DFT results

| Crystal | Symmetry | System | Theory | Remark | Result |
|---|---|---|---|---|---|
| c-indium sesquioxide | - | Se(O), charge +1, spin 1/2, about C1 symmetry, nucleus: In with 6 O at 2.16 to 2.22 Å, 3.44 Å from the atom with the most spin | r2SCAN on HSE06 geometries | this charge is never the stable one | NQCC of ¹¹⁵In 161 MHz; net unpaired spin inside the atomic Voronoi polyhedron -0.004 electrons |
| monoclinic HfO2 | P21/c | In on Hf's site next to interstitial H, charge -1, spin 1/2, about C1 symmetry, nucleus: In with 7 O at 2.09 to 2.37 Å, part of the defect, 4.22 Å from the atom with the most spin | HSE | this charge is never the stable one | NQCC of ¹¹⁵In 132 MHz; asymmetry parameter of the electric-field-gradient (EFG) tensor 0.13; net unpaired spin inside the atomic Voronoi polyhedron 0.000 electrons |